{"compound": "monoclinic Ca3MgPAsI2", "space_group": "Pm", "method": "r2SCAN", "polycrystalline P-wave velocity [km/s]": 4.087, "transverse wave speed c_T in a polycrystalline solid [km/s]": 2.385, "elastic Debye temperature θ_D [K]": 254.8}